First-principles data

Task: estimate the r²SCAN+rVV10 result for aniline adsorbed on W(110) with a (2×1) overlayer of 0.5 ML O in threefold hollow sites (in-plane cell area 1.13 nm²).
Answer: closest N···W contact, N of the molecule to W of the surface 2.38 Å, maximum N-C bond strain in the molecule on adsorption 4 % and Bader charge of the adsorbate 0.15 e